Computed values

tetragonal AuAlS2 (P4_2/m)
functional: DD-RSH-CAM
calculated smallest direct gap: 5.396 eV